Calculated properties

Rh (space group Fm-3m), randomly placed Cu atoms on Rh sites, 5.8 per 100 lattice sites; r2SCAN on PBEsol geometries; electronic density of states at the Fermi energy, N(E$_{F}$): 1.2 states/(eV atom)
Ni$_{2}$Si (space group Pnma, #62), unsupported nanowire of diameter 0.76 nm with its axis along [001], made, wire stoichiometry Ni$_{20}$Si$_{10}$, 30 atoms in the 1D unit cell; PBEsol on rescaled r2SCAN geometries; electronic density of states at the Fermi energy, N(E$_{F}$): 0.802 states/(eV atom)
Co (space group P63/mmc), randomly placed interstitial B atoms, 6.2 per 100 lattice sites, begun with parallel moments; LDA on PBEsol geometries (remark: many defects may have changed form on relaxing; not fully relaxed); electronic density of states at the Fermi energy, N(E$_{F}$): 0.90 states/(eV atom)
OsAl (space group Pm$\bar{3}$m, #221), chemical (antisite) disorder, LRO parameter η = 0.00 (η = 1 perfectly ordered, η = 0 random), spins initialized parallel; r2SCAN on PBEsol geometries (remark: run without spin, though such a defect may be magnetic; the lattice partly rebuilt itself on relaxing; a cell changed shape, which a film might not allow; this functional tends to overestimate metals' moments; relaxed without spin); electronic density of states at the Fermi energy, N(E$_{F}$): 0.54 states/(eV atom); excess energy per atom over the defect-free crystal: 0.271 eV atom⁻¹
amorphous Ir$_{50}$Ta$_{50}$ (a-Ir$_{50}$Ta$_{50}$), melted and then quenched; PBEsol (remark: a learned potential made the glass); D(E$_{F}$): 0.70 states/(eV atom)
CoSi (space group P2$_{1}$3, #198), random distribution of interstitial carbon, 6.2 per 100 host sites, ferromagnetic initial configuration; LDA on PBEsol geometries (remark: the interstitials may not be on their most stable site; a cell changed shape, which a film might not allow; not fully relaxed); electronic density of states at the Fermi energy, N(E$_{F}$): 0.35 states/(eV atom)
TiN (space group Fm-3m), randomly placed B atoms on N sites, 12.0 per 100 lattice sites, or 24% of the N sites; PBEsol; electronic density of states at the Fermi energy, N(E$_{F}$): 0.35 states/(eV atom)
Al (space group Fm$\bar{3}$m, #225), unsupported nanowire of diameter 2.41 nm with its axis along [111], made, 199-atom repeat unit; r2SCAN; electronic density of states at the Fermi energy, N(E$_{F}$): 0.365 states/(eV atom)
Ti (space group P63/mmc), free-standing 0.61 nm diameter [2-1-10] nanowire, 5 atoms per repeat; RPBE on rescaled r2SCAN geometries (remark: partly reconstructed from the ideal cut); electronic density of states at the Fermi energy, N(E$_{F}$): 1.43 states/(eV atom)
Al$_{3}$Hf (space group I4/mmm, #139), freestanding 2.96 nm thick membrane with (101) surface orientation, made, D0_22, 33-layer slab, both surfaces Al-terminated, cleavage plane 0.90 Å above the next Al plane; PBEsol + non-self-consistent spin-orbit coupling on rescaled r2SCAN geometries (remark: partly reconstructed from the ideal cut); electronic density of states at the Fermi energy, N(E$_{F}$): 0.296 states/(eV atom)
OsSi (space group Pm-3m), free-standing 0.73 nm thick (100) film, 5 atomic layers, both faces Si-terminated; r2SCAN (remark: a lower magnetic state may have been missed; magnetic here, unlike the bulk, perhaps spuriously; functionals differ widely on its moments; another spin state competes); electronic density of states at the Fermi energy, N(E$_{F}$): 0.367 states/(eV atom)
TiSi$_{2}$ (space group Fddd, #70), freestanding 0.87 nm thick membrane with (111) surface orientation, made, a the shortest and c the longest lattice parameter, 14-atomic-layer film, Si-terminated top and bottom by a cut 0.28 Å above the next Si layer, N coverage of 4.4 atoms/nm² as an ordered layer on the top face; PBEsol on rescaled r2SCAN geometries; density of states at the Fermi energy per conductor atom: 0.525 states/(eV atom)
TaN (space group Fm$\bar{3}$m, #225), unsupported nanowire of diameter 0.74 nm with its axis along [100], made, wire stoichiometry Ta$_{9}$N$_{9}$, 18 atoms in the 1D unit cell; PBEsol on rescaled r2SCAN geometries; electronic density of states at the Fermi energy, N(E$_{F}$): 0.226 states/(eV atom)
HfN (space group Fm-3m), free-standing 1.35 nm thick (100) film, 6 atomic layers; RPBE on rescaled r2SCAN geometries; electronic density of states at the Fermi energy, N(E$_{F}$): 0.268 states/(eV atom)
Ru$_{2}$Al$_{3}$ (space group I4/mmm, #139), unsupported nanowire of diameter 0.63 nm with its axis along [110], made, wire stoichiometry Al$_{6}$Ru$_{4}$, 10 atoms in the 1D unit cell; RPBE on rescaled r2SCAN geometries; electronic density of states at the Fermi energy, N(E$_{F}$): 0.849 states/(eV atom)
Nb (space group Im$\bar{3}$m, #229), unsupported nanowire of diameter 0.46 nm with its axis along [100], made, 3-atom repeat unit; PBEsol on rescaled r2SCAN geometries (remark: functionals differ widely on its moments); electronic density of states at the Fermi energy, N(E$_{F}$): 1.29 states/(eV atom)